At the WC level, Co substituting for Fe (next to 8 Fe and 4 Ni) in tetragonal MnFe₆Pt₂Ni in P4mm (16.7% Co substitution) shows a density of electronic states g(E) within roughly 0.4 eV on either side of the Fermi level of 1.077 states/eV per atom, a spin polarization near EF of -26.05 %, a cell spin magnetic moment of 14.99 μB and a highest spin magnetic moment among all atomic sites of 2.791 μB. At the vdW-DF2 level, Sn substituting for Ca in titanite-type CaGe2O5 in C2/c (1 in 4) (remark: doubtful: it includes the strain energy of another functional's geometry) shows a substitution energy of 5.19 eV. According to r²SCAN+D4, monoclinic CuBi₃O₆ in P2/m has a mean atomic volume of 14.4 A^3/atom. According to r²SCAN+rVV10, the (001) surface of orthorhombic FeZn₂ in Cmcm (slab thickness = 10.5 Å) (remark: doubtful: it includes the strain energy of another functional's geometry) has a surface energy of 1.64 J m-2.